DFT results

At the HSE06 hybrid DFT level, SnNi8 in I4/mmm (-3% biaxial strain in the (001) plane) shows a calculated band gap of 0.0 eV.
At the HSE06 hybrid DFT level, BeZnSe2 in Pna21 (at 1.5 GPa) shows a calculated smallest direct gap of 3.778 eV.